We ran r2SCAN+rVV10 on Al₂O₂ClF in P1̄, No. 2 and found that its volume is 13.6 Å³/atom.

When GaBe₂CuTe₄ in I4̄2m, No. 121 is calculated with r2SCAN+rVV10, the net moment is 0.00 μB/atom.